First-principles data

pristine (111) facet of Ni, ordered monolayer of the sulfonic acid C12H26O3S (R-SO3H → RSO3* + ½ H2, R = dodecyl), Γ = 4.81 molecules nm⁻², 1/cell; BEEF-vdW on rev-vdW-DF2 geometries (remark: not checked against measurements); reaction energy per molecule (from the uncoated surface and the gas, negative if favourable) -1.50 eV; work function of the uncoated surface 5.28 eV
bare rutile TiO2(110), ordered monolayer of the thiol C10H5F17S (R-SH → RS* + H*, R = 1H,1H,2H,2H-perfluorodecyl, H* on a surface anion), Γ = 3.49 molecules nm⁻², 2/cell; BEEF-vdW on rev-vdW-DF2 geometries (remark: not checked against measurements; sensitive to the slab's thickness; protons moved, so the layer isn't quite the equation's product); reaction energy per molecule (from the uncoated surface and the gas, negative if favourable) -1.35 eV
adsorbate-free monoclinic HfO2(001) surface, ordered monolayer of the alcohol C10H5F17O (R-OH → RO* + H*, R = 1H,1H,2H,2H-perfluorodecyl, H* on a surface anion), Γ = 1.9 molecules nm⁻², 1/cell; rev-vdW-DF2 (remark: not checked against measurements; the surface may rebuild to a lower form; the reference surface relaxed to a lower form); reaction energy per molecule (from the uncoated surface and the gas, negative if favourable) -3.02 eV; reaction energy per area (from the uncoated surface and the gas, negative if favourable) -5.7 eV/nm²
bare Ag(111), ordered monolayer of the phosphonic acid C12H11O3P (R-PO(OH)2 → RPO3H* + ½ H2, R = biphenyl-4-yl), 4.63 molecules per nm², 2 per cell; r2SCAN+rVV10 on rev-vdW-DF2 geometries (remark: not checked against measurements); reaction energy per molecule (from the uncoated surface and the gas, negative if favourable) -2.07 eV; work function of the uncoated surface 4.53 eV
pristine (0001) facet of Ru, ordered monolayer of C6H6O (R-OH → RO* + ½ H2, R = phenyl), Γ = 4.54 molecules nm⁻², 2/cell; rev-vdW-DF2 (remark: not checked against measurements); reaction energy per molecule (from the uncoated surface and the gas, negative if favourable) -1.03 eV; reaction energy per area (from the uncoated surface and the gas, negative if favourable) -4.7 eV/nm²; work function of the uncoated surface 5.33 eV
bare AlN(10-10), ordered monolayer of the carboxylic acid C13H10O2 (R-COOH → RCOO* + H*, R = biphenyl-4-yl, H* on a surface anion), 2.59 molecules per nm², 2 per cell; BEEF-vdW on rev-vdW-DF2 geometries (remark: not checked against measurements); reaction energy per molecule (from the uncoated surface and the gas, negative if favourable) -4.74 eV
4H-SiC(0001), with one OH on each top Si atom, ordered monolayer of the silanetriol C10H7F17O3Si (O-H* + R-Si(OH)3 → O-Si(OH)2R* + H2O, R = 1H,1H,2H,2H-perfluorodecyl), Γ = 3.49 molecules nm⁻², 2/cell; BEEF-vdW on rev-vdW-DF2 geometries (remark: not checked against measurements; on the hexagonally stacked one of this polytype's two terraces; the silanes aren't cross-linked); reaction energy per molecule (from the uncoated surface and the gas, negative if favourable) -0.90 eV
pristine (111) facet of Pd, ordered monolayer of the carboxylic acid C7H6O2 (R-COOH → RCOO* + ½ H2, R = phenyl), Γ = 4.36 molecules nm⁻², 2/cell; optB88-vdW on rev-vdW-DF2 geometries (remark: not checked against measurements; r2SCAN+rVV10's magnetism here may be an artefact); reaction energy per molecule (from the uncoated surface and the gas, negative if favourable) -0.82 eV
pristine (111) facet of Al, ordered monolayer of the phosphonic acid C4H11O3P (R-PO(OH)2 → RPO3* + H2, R = butyl), Γ = 4.84 molecules nm⁻², 1/cell; BEEF-vdW on rev-vdW-DF2 geometries (remark: not checked against measurements; a thicker slab binds a little more weakly; the molecules pull a cation off the surface, and may etch it); reaction energy per molecule (from the uncoated surface and the gas, negative if favourable) -3.91 eV
bare Au(111), ordered monolayer of the alcohol C4H10O (R-OH → RO* + ½ H2, R = butyl), 3.92 molecules per nm², 2 per cell; rev-vdW-DF2 (remark: not checked against measurements; without the herringbone reconstruction); reaction energy per molecule (from the uncoated surface and the gas, negative if favourable) 0.57 eV; reaction energy per area (from the uncoated surface and the gas, negative if favourable) 2.2 eV/nm²; work function of the uncoated surface 5.49 eV
pristine (111) facet of Cu, ordered monolayer of the alcohol C10H5F17O (R-OH → RO* + ½ H2, R = 1H,1H,2H,2H-perfluorodecyl), Γ = 3.04 molecules nm⁻², 1/cell; optB88-vdW on rev-vdW-DF2 geometries (remark: not checked against measurements); reaction energy per molecule (from the uncoated surface and the gas, negative if favourable) -1.44 eV
pristine (111) facet of Pt, ordered monolayer of the phosphonic acid C11H26NO3P (R-PO(OH)2 → RPO3H* + ½ H2, R = 11-aminoundecyl), Γ = 3.75 molecules nm⁻², 1/cell; optB88-vdW on rev-vdW-DF2 geometries (remark: not checked against measurements); reaction energy per molecule (from the uncoated surface and the gas, negative if favourable) -2.30 eV
unpassivated (010) face of β-Ga2O3, ordered monolayer of the phosphonic acid C10H6F17O3P (R-PO(OH)2 → RPO3H* + H*, R = 1H,1H,2H,2H-perfluorodecyl, H* on a surface anion), Γ = 1.46 molecules nm⁻², 1/cell; rev-vdW-DF2 (remark: not checked against measurements; the uncoated surface has a lower, rebuilt form; protons moved, so the layer isn't quite the equation's product); reaction energy per molecule (from the uncoated surface and the gas, negative if favourable) -4.86 eV; reaction energy per area (from the uncoated surface and the gas, negative if favourable) -7.1 eV/nm²
pristine (111) facet of Rh, ordered monolayer of the phosphonic acid C10H6F17O3P (R-PO(OH)2 → RPO3* + H2, R = 1H,1H,2H,2H-perfluorodecyl), Γ = 2.3 molecules nm⁻², 1/cell; optB88-vdW on rev-vdW-DF2 geometries (remark: not checked against measurements); reaction energy per molecule (from the uncoated surface and the gas, negative if favourable) -1.89 eV
unfunctionalized ZrN(100), ordered monolayer of the amine C12H27N (R-NH2 → RNH2*, R = dodecyl), Γ = 3.82 molecules nm⁻², 2/cell; r2SCAN+rVV10 on rev-vdW-DF2 geometries (remark: not checked against measurements); reaction energy per molecule (from the uncoated surface and the gas, negative if favourable) -2.02 eV; work function of the uncoated surface 2.29 eV
bare MgO(100), ordered monolayer of the alcohol C8H18O (R-OH → RO* + H*, R = octyl, H* on a surface anion), 4.55 molecules per nm², 2 per cell; rev-vdW-DF2 (remark: not checked against measurements; protons moved, so the layer isn't quite the equation's product); reaction energy per molecule (from the uncoated surface and the gas, negative if favourable) -1.37 eV; reaction energy per area (from the uncoated surface and the gas, negative if favourable) -6.2 eV/nm²
bare rutile SnO2(110), ordered monolayer of the amine C18H39N (R-NH2 → RNH2*, R = octadecyl), Γ = 3.11 molecules nm⁻², 2/cell; r2SCAN+rVV10 on rev-vdW-DF2 geometries (remark: not checked against measurements; sensitive to the slab's thickness); reaction energy per molecule (from the uncoated surface and the gas, negative if favourable) -3.43 eV
unfunctionalized RuO2(110), ordered monolayer of the phosphonic acid C8H19O3P (R-PO(OH)2 → RPO3H* + H*, R = octyl, H* on a surface anion), Γ = 5.1 molecules nm⁻², 2/cell; r2SCAN+rVV10 on rev-vdW-DF2 geometries (remark: not checked against measurements; r2SCAN+rVV10's magnetism here may be an artefact; not every molecule is bonded to the surface; protons moved, so the layer isn't quite the equation's product; without spin, though the layer may be magnetic); reaction energy per molecule (from the uncoated surface and the gas, negative if favourable) -3.22 eV
bare Ir(111), ordered monolayer of the thiol C7H8S (R-SH → RS* + ½ H2, R = benzyl), 5.24 molecules per nm², 2 per cell; BEEF-vdW on rev-vdW-DF2 geometries (remark: not checked against measurements; a thicker slab probably binds a little more strongly); reaction energy per molecule (from the uncoated surface and the gas, negative if favourable) -1.32 eV
unfunctionalized RuAl(110), ordered monolayer of C6H6O (R-OH → RO* + ½ H2, R = phenyl), Γ = 3.19 molecules nm⁻², 2/cell; r2SCAN+rVV10 on rev-vdW-DF2 geometries (remark: not checked against measurements; r2SCAN+rVV10's magnetism here may be an artefact; a ring has leant over, and binds through its carbons); reaction energy per molecule (from the uncoated surface and the gas, negative if favourable) -1.58 eV
unfunctionalized GaN(10-10), ordered monolayer of the phosphonic acid C12H27O3P (R-PO(OH)2 → RPO3H* + H*, R = dodecyl, H* on a surface anion), Γ = 4.06 molecules nm⁻², 2/cell; BEEF-vdW on rev-vdW-DF2 geometries (remark: not checked against measurements; protons moved, so the layer isn't quite the equation's product); reaction energy per molecule (from the uncoated surface and the gas, negative if favourable) -4.70 eV
bare NiAl(110), ordered monolayer of the amine C4H11N (R-NH2 → RNH2*, R = butyl), 3.46 molecules per nm², 2 per cell; r2SCAN+rVV10 on rev-vdW-DF2 geometries (remark: not checked against measurements); reaction energy per molecule (from the uncoated surface and the gas, negative if favourable) -1.19 eV; work function of the uncoated surface 4.88 eV